When Sc3AsSe2 [Immm] is calculated with r2SCAN meta-GGA, the avg. Bader charge (Sc) is 1.62 e, the avg. Bader charge (As) is -1.88 e and the avg. Bader charge (Se) is -1.49 e.